DFT results

compound & system & method & remark & initial-state O 1s core-level shift (CLS) from the mean O binding energy in the defect-free film [eV] & initial-state O 1s core-level binding energy shift relative to the same atom in the defect-free structure [eV] \\
\hline
amorphous InGaZnO4 (a-InGaZnO4) & O atom (bonded to 1 In and 2 Ga; 3.95 Å from the defect) at an O vacancy holding two H (charge 0; as two H on metals; the missing O was bonded to 1 In, 1 Ga and 1 Zn; nearest metals Ga at 1.9 Å, Zn at 2.3 Å, In at 2.5 Å, Ga at 2.8 Å and Ga at 3.1 Å) & r²SCAN & not checked against measurements; a learned potential made the glass; includes a lasting rearrangement of the glass; with the core hole its sign may differ & 0.17 & 0.27 \\